DFT results

| formula | symmetry | system | method | remark | computed band gap Eg [eV] | experiment |
|---|---|---|---|---|---|---|
| CaMnAsH | P4/nmm, #129 | - | HSE06 | - | 0.00 | - |
| WRu3CoSi5 | P4mm, #99 | (110) face, 6.2 Å film | PBEsol | - | 0.00 | - |
| In3AsS3 | Cm | (010) surface, 10.1 Å film | r2SCAN+rVV10 | - | 1.43 | - |
| RhGaSe3 | P2_1/m, #11 | - | sX-LDA | doubtful: differences from other cells or methods may come from unequal k-meshes, smearings or other settings | 1.37 | - |
| PtPdZn4 | - | (100) thin film, about 8 Å thick (on the ordered crystal's own axes), with Ag for the outermost Zn | HSE06 | - | 0.00 | - |
| Mg3PdZn | C2/m, #12 | (110) face, 8.7 Å film | HSE06 | - | 0.00 | - |
| SrPb4Se4S | Immm, #71 | - | HSE06 | - | 1.39 | - |
| Rb2AgRhCl6 | Fm-3m, #225 | - | MS-B86bl | - | 1.08 | - |
| MgAgCl3 | P-31m, #162 | (10-10) face, 5.7 Å film | PBEsol | - | 3.25 | - |
| LiO2Cl | P4_2/ncm, #138 | nanosheet, 2 layers | rev-vdW-DF2 | - | 2.51 | - |
| Ag2HgSiSe3Te | Cm, #8 | (010) face, 4.2 Å film | HSE06 | - | 2.31 | - |
| SrCaZnP2 | Cmc2_1, #36 | - | HSE03 | - | 1.42 | - |
| H2MnOCl2 | Pnma, #62 | (100) face, 8.9 Å film | N12 | - | 1.48 | - |
| Ta4Mo | - | (100) thin film, about 11 Å thick ({210} on the underlying cubic axes), with Ni for the outermost Ta | r2SCAN | - | 0.00 | - |
| KCaBrI2 | P2_1/m, #11 | (010) face, 9.2 Å film | HSE06 | - | 4.77 | - |
| Zr6Ru5Pd | Immm, #71 | (001) face, 13.8 Å film | r2SCAN+rVV10 | - | 0.00 | - |
| MgY2Ag | - | (110) thin film, about 10 Å thick, with Cu for the outermost Ag | HSE06 | - | 0.00 | - |
| CaMgAg5 | I-4m2, #119 | - | LDA | - | 0.00 | - |
| Y5Ag | P4/mmm, #123 | (110) face, 10.0 Å film | HSE06 | - | 0.00 | - |
| BaNiZnAs2 | I-4m2, #119 | (100) face, 6.1 Å film | PBEsol+DMFT | - | 0.00 | - |
| Cs2CaCdI6 | - | (10-10) thin film, about 7 Å thick, with Cl for the outermost I | PBEsol | - | 2.87 | - |
| Ta8Au | I4/mmm | (001) surface, 3.4 Å film | HISS | - | 0.00 | - |
| Rb3KGa4H4 | Pm, #6 | - | r2SCAN | - | 0.00 | - |
| diuranium trinitride | P-3m1, #164 | - | HISS | - | 0.00 | - |
| Cs2GeI4 | I4/mmm, #139 | (100) face, 11.6 Å film | HSEsol | - | 1.58 | - |
| ZrRuIrAl | F-43m, #216 | - | HSEsol | - | 0.68 | - |
| Hf2IrCo2 | P4/mbm, #127 | (101) face, 9.1 Å film | HSE06 | - | 0.00 | - |
| ScNiCu | Cmcm, #63 | (100) face, 7.9 Å film | HSEsol | - | 0.00 | - |
| sodium aurate | Cmcm, #63 | (100) face, 3.6 Å film | HSE06 | - | 3.42 | - |
| titania | Pnma, #62 | (001) face, 9.0 Å film | HSEsol | - | 4.05 | bulk TiO2 (phase not stated): band gap 3.0 eV (bulk) |
| AgLuTe2 | P-3m1, #164 | - | PBEsol0 | - | 1.93 | - |
| NiFe | - | (110) film, about 10 Å thick ({110} on the underlying cubic axes), with Co for the outermost Fe | HSE12s | - | 0.00 | - |